Simulation summary

Formula, Space group, Case, Theory, Remark, Result, experiment
Lu-doped wurtzite AlN with Lu on 8.33% of cation sites, -, "film orientation (0001), +3% biaxial strain, single quasi-random Al44Lu4N48 supercell, mono-domain", GGA-PBEsol, the same calculation in r2SCAN+rVV10 missed its lab check, "effective d33 of a film clamped by its substrate, along the film normal 11.26 pm/V", -
OH-terminated amorphous SiO2 (4.1 OH nm⁻²), -, "band of the rock of CH3 bonded to Si (2 modes per cell) at the reacting site after the step O-H* + SiMe2(NMe2)2 → O-SiMe(NMe2)2* + CH4, 1.5 nm² per periodic cell", r²SCAN+rVV10, "such values missed their lab check in r2SCAN+rVV10; one small patch, and a learned potential made the glass; the product may have lower forms", min. harmonic freq. in the band 795 cm^-1; highest harmonic frequency in the band 829 cm^-1, -
pristine NiSi(010) in the Pnma setting with b as the smallest lattice parameter, -, "surface Ni atom (bonded to 4 Si, and to Cl of the adsorbate; 0.1 Å above the adsorbate-free surface's top heavy atom) beside intact adsorbed Si2Cl6, adsorbed at an areal density of 0.89/nm²", RPBE ΔSCF on r²SCAN+rVV10 geometries, "its lab check passed, but had no case like this; the thin slab distorts; the surface is metastable, as it has a lower form; its calibration, in a metal, may not carry over; at best metastable, as a reacted form is lower", "Ni 2p3/2 binding energy (referenced to the Fermi level, calibrated to one measured line) 852.83 eV", -
BN, F-43m, "C on N's site, charge 0, spin 1/2, about C3v symmetry, nucleus: C with 4 B at 1.56 to 1.74 Å, part of the defect and with the most spin", HSE06, -, A(¹³C) principal value (smallest in magnitude) -31.0 MHz; principal ¹³C hyperfine coupling constant of intermediate magnitude -31.0 MHz; principal ¹³C hyperfine coupling constant of largest magnitude 100 MHz; core spin-polarisation contribution to the ¹³C Fermi contact term -48.1 MHz, -
the reaction MoH2(Cp)* → MoH(Cp)* + H* on Mo(321), -, -, harmonic transition-state theory on rev-vdW-DF2, "this method missed its lab check on barriers; the barrier may be far too high, as the path may not begin at the reactant's lowest pose", "lg(k_fwd/s⁻¹) at 200 °C 9.1; lg(k_fwd/s⁻¹) at 300 °C 10.0; lg(k_fwd/s⁻¹) at 400 °C 10.7; log10 of the reverse rate constant in s⁻¹ at 300 °C, per site at unit coverages 8.5", -
InGaZnO4 with an amorphous structure, -, "O atom (bonded to 2 Ga and 2 Zn; to 1 Ga and 3 Zn without the defect; 3.64 Å from the defect) at interstitial H (charge -1; as a hydroxyl; nearest metals Zn at 2.4 Å, Ga at 2.5 Å, Ga at 2.5 Å, In at 2.7 Å and Zn at 3.2 Å)", r²SCAN, "such values missed their lab check; a learned potential made the glass; metals trap two of the electrons, and in HSE06 such forms are almost never as stable as charge +1; includes a lasting rearrangement of the glass; the sign means little, as η is near 1", C_Q(¹⁷O) 3.29 MHz; electric field gradient asymmetry parameter 0.93, -
the reaction CoO(Me-amd)* → Co(Me-amd)* + O* on Co(0001), -, "Me-amd: N,N'-dimethylacetamidinate", rev-vdW-DF2, this method missed its lab check, barrier height from the adsorbed reactant to the transition state 0.94 eV, -
wurtzite ZnO, P63mc, "Au on Zn's site, charge +2, spin 1/2, about Cs symmetry, nucleus: Zn with 4 O at 1.94 to 2.01 Å, 2.01 Å from the atom with the most spin, mean of 2 alike", DD-PBE0 on HSE06 geometries, -, zinc-67 nuclear quadrupole coupling constant (NQCC) 16.3 MHz; spin density integrated over the atom's Voronoi cell 0.009 electrons, -
Hf, P63/mmc, -, rev-vdW-DF2, -, cohesive energy 6.48 eV per atom, "Hf (α, A3, P63/mmc): cohesive energy 148 kcal/mol (heat of sublimation at 298 K)"
polar o-phase (Pca21) Hf0.5Zr0.5O2 containing uncompensated O vacancies at a site concentration of 1.56%, -, "(111) thin film under -2% biaxial strain, one quasirandom Hf16Zr16O63 supercell", GGA-PBEsol, not checked against measurements, a-axis lattice parameter 5.194 Å; unit-cell parameter b 5.003 Å; c-axis lattice parameter 5.016 Å, -
otherwise bare Si(001)-(2×1) with one C atom immediately beneath the site, -, "reaction SiH3* → SiH2* + H* (decomposition of an adsorbed fragment; the group's H moves to a surface Si atom that is three or more bonds from its site, and its Si atom bonds to a surface Si atom that is two bonds from its site) at the two atoms of one dimer (Si-SiH3 and Si-H), in-plane supercell area 2.36 nm²", RPBE//r²SCAN+rVV10, "not checked against measurements; a state with two lone dangling bonds may have a lower, spin-polarized form", Δ_rE -0.84 eV, -
adsorbed CH2C(CH2)NCHC on Si-terminated NiSi2(111), -, -, RPBE//rev-vdW-DF2, the same calculation in rev-vdW-DF2 missed its lab check, "formation energy (gas-phase references: CH4, NH3, H2) 7.97 eV", -
adsorbed CH2CHC on Si-terminated TaSi2(10-12), -, -, rev-vdW-DF2, the surface itself rearranges, shortest C–Si bond length between adsorbate and surface 1.87 Å; shortest C–Ta bond length between adsorbate and surface 2.20 Å; maximum C–C bond distance in the adsorbate 1.50 Å; maximum C-H bond length within the adsorbate 1.11 Å, -
"amorphous mixed oxide of indium, gallium and zinc in the atomic proportions 3:1:1", -, "In atom (bonded to 5 O at 2.06 to 2.18 Å), defect-free, melt-quenched sample 1", r²SCAN, "such values missed their lab check, which had only other elements; a learned potential made the glass", indium-115 quadrupolar coupling C_Q -211 MHz; electric field gradient asymmetry parameter 0.62, -
InF3 surface with (01-12) orientation, -, "reaction In* + F* + Zn(C2H5)2(g) → In(C2H5)* + ZnF(C2H5)(g) at a top In atom (originally bonded to 6 F), 1.17 nm² slab cell", ωB97M-V//r²SCAN+rVV10, not checked against measurements; a state may be metastable, ligand-uptake reaction energy 0.23 eV, -
wurtzite BeO, P63mc, "Cu_i, growth conditions chosen to minimise the dopant's formation energy, Cu chemical potential 0 eV referenced to the element", r²SCAN with HSE06 band edges, a lower state may be missing; not checked against measurements, formation energy in the +2 charge state with the Fermi level at the valence band maximum 1.17 eV; formation energy in the +1 charge state with the Fermi level at the valence band maximum 3.37 eV; formation energy in the 0 charge state with the Fermi level at the valence band maximum 10.87 eV; formation energy in the -1 charge state with the Fermi level at the valence band maximum 18.23 eV; formation energy ΔE_f with the Fermi level at the center of the bandgap 8.16 eV, -
"P21/c HfO2 with N substituting on 9.38% of anion sites, charge-balanced by O vacancies at 4.69% site concentration", -, "relaxed lattice, Hf32O55N6 simulation cell", HSE06 on r²SCAN+rVV10 geometries, not checked against measurements, energy relative to the polar o-phase (Pca2_1) -62.0 meV per formula unit, -
interstitial H near the interface of pseudomorphic Al0.25Ga0.75As on GaAs(001), -, "5.6 Å into the Al0.25Ga0.75As from interface 1, bonded to 1 As + 1 Ga at charge +1, bonded to 1 Al at charge -1", HSE06, one site in one model; a metastable level; this method missed its lab check; includes rebonding, ΔQ = (Σ m_i ΔR_i²)^½ between charge states 0 and -1 9.2 amu^½ Å, -
gaseous Ru(CO)5, -, name: pentacarbonylruthenium, ωB97M-V//ωB97X-D3(BJ), -, cation relaxation energy (E_relaxed − E_neutral geometry) -1.09 eV, -
RuF5(g) + 9/2 SiHCl3(g) → RuSi(s) + 9/4 SiCl4(g) + 5/4 SiF4(g) + 9/2 HCl(g), -, -, ωB97M-V with measured sublimation enthalpies and rev-vdW-DF2's formation energy of the solid, this method missed its lab check, Δ_rH(298 K) -10.13 eV, -
SiCl2CH3* → CH3* + SiCl2* on Ru(0001), -, -, harmonic transition-state theory on RPBE//rev-vdW-DF2, -, "lg(k_fwd/s⁻¹) at 200 °C 4.6; lg(k_fwd/s⁻¹) at 300 °C 5.9; lg(k_fwd/s⁻¹) at 400 °C 6.9; log10 of the reverse rate constant in s⁻¹ at 300 °C, per site at unit coverages 5.7", -
H2O on the Si-terminated C49-TiSi2(021) surface (a < c < b), -, -, detailed balance with unit sticking on r²SCAN+rVV10//rev-vdW-DF2, the same calculation in rev-vdW-DF2 missed its lab check on binding energies, log10 of the thermal desorption rate constant k_des in s⁻¹ at 200 °C 11.0; log10 of the thermal desorption rate constant k_des in s⁻¹ at 300 °C 11.7; log10 of the thermal desorption rate constant k_des in s⁻¹ at 400 °C 12.1, -
gas-phase reaction IrCp(CO)(PEt3) → IrCp(PEt3) + CO, -, -, PBE0-D3(BJ), "not checked against measurements; a species has a lower, rearranged form", "bond dissociation enthalpy at 298 K 321.3 kJ/mol; ΔS(298 K, 1 bar) for the reaction 183 J/(mol K)", -
amorphous Si3N4 with 4.3 NH2 and 4.3 NH per nm², -, "reaction [C4H7O2]* + Ru(tmm)(CO)3 → [C4H7O2]Ru(tmm)(CO)2* + CO (Ru(tmm)(CO)3 = tricarbonyl(trimethylenemethane)ruthenium) at a full inhibitor layer of butanoic acid (bound by nPrCOOH + NH2* → C4H7O2* + NH3; 4.3 per nm²), 1.16 nm² cell", HSE06-D3(BJ)//r²SCAN+rVV10, not checked against measurements; its edge-sharing tetrahedra may be unusually reactive; one patch of a glass that a learned potential made; the slab has a lower form, "energy of the transition state with respect to the separated reactants 1.82 eV; E_a from the adsorbed state 2.45 eV; final-state energy with products adsorbed, relative to reactants at infinite separation 1.74 eV; ΔE, separated reactants → separated products 1.53 eV", -
P42/mnm SnO2 with [Cl_O] = 1.1×10²¹ cm⁻³ (2.08% of O sites), -, "neutral dopants in a periodic supercell, undoped r2SCAN lattice parameters, C_2v site symmetry, without SOC", TASK on r²SCAN geometries, not checked against measurements, calculated band gap of the pristine host 2.653 eV, -
aqueous oxidation of the Si-H bond of Si(OSiH3)(SiH3)(OH)-H (a cluster model of silicon with oxygen) by HO2⁻, -, "extra explicit H2O: 3, etchant: 1 mol/L, reaction type: multistep oxidation", r²SCAN-D4/SMD//B3LYP-D4, this method missed its lab check, maximum Gibbs energy rise from the reactants or any minimum to a later transition state at 25 °C 37.3 kJ/mol; common logarithm of the transition-state theory (TST) rate per bond per second in 1 molar etchant at 25 °C 6.3, -
gas-phase reaction CH3CH2SH + cyclo[OSiH2OSiH2] → CH3CH2SSiH2OSiH2OH, -, second reactant: a molecular model of a siloxane ring of two Si; surface modeled: silica, ωB97X-D3(BJ), -, "first reactant's reacting H–S bond length 1.34 Å; Mayer bond order of the first reactant's reacting hydrogen–sulfur bond 0.97; d(Si–O) of the reacting bond in the second reactant 1.68 Å; Mayer bond order in reactant 2 of the Si–O bond involved in the reaction 1.06; q(Si) (Hirshfeld, reacting atom of reactant 2) 0.5 e", -
Lu-doped wurtzite Ga0.75Sc0.25N with Lu on 12.5% of cation sites, -, "zero stress, one Ga30Sc12Lu6N48 special quasirandom structure (SQS)", LDA, not checked against measurements, "longitudinal bulk acoustic wave velocity along the c axis, open circuit 6.19 km/s", -
the first transition state in the aqueous cleavage of the Si-H bond of Si(OH)2F-H by OH⁻, -, "3 further explicit waters, etchant at 1 mol/L, associative path; at this point: Si-O forms", B3LYP-D4/C-PCM, -, r(Si–H_leaving) 1.465 Å; modulus of the imaginary frequency ω_i 84 cm^-1; interatomic distance r(Si-O) for the developing bond 2.817 Å; angle between the forming bond and the leaving-group bond 71 degrees, -
bare Al(111) surface, -, "recoil ejection of Al from the surface, single trajectory, 4.55 eV recoil of the topmost Al atom along the outward surface normal, 9 Al–Al bonds to the substrate, cell area 0.83 nm², T = 0 K", r²SCAN molecular dynamics, -, outward normal displacement of Al at t = 9.26 fs 0.52 Å; outward normal displacement of Al at t = 19.23 fs 1.06 Å; outward normal displacement of Al at t = 28.04 fs 1.51 Å; outward normal displacement of Al at t = 39.44 fs 2.04 Å; outward normal displacement of Al at t = 52.13 fs 2.58 Å; outward normal displacement of Al at t = 64.18 fs 3.02 Å, -
Cu, Fm-3m, under [111] uniaxial compressive stress, r²SCAN, past the first instability in r2SCAN, energy increase ΔE over the unstrained state at 14% compressive strain 174.1 meV atom⁻¹; energy increase ΔE over the unstrained state at 16% compressive strain 223.3 meV atom⁻¹; energy increase ΔE over the unstrained state at 18% compressive strain 274.4 meV atom⁻¹; energy increase ΔE over the unstrained state at 20% compressive strain 325.0 meV atom⁻¹, -
polar orthorhombic (Pca21) ZrO2 with Mg on 3.12% of the cation sites and compensating vacancies on 1.56% of the O sites, -, "stress-free, one quasi-random Zr31MgO63 cell", LDA, not checked against measurements, a-axis lattice parameter 5.203 Å; unit-cell parameter b 5.014 Å; c-axis lattice parameter 5.042 Å, -